AgAuCdSiS₄ (I4̄) by r2SCAN+SOC (remark: doubtful: the cell and its end members may not have kept one structure) -> ΔH_mix relative to Ag₂CdSiS₄ (I4̄2m) and Au₂CdSiS₄ (I4̄2m) -0.418 meV per atom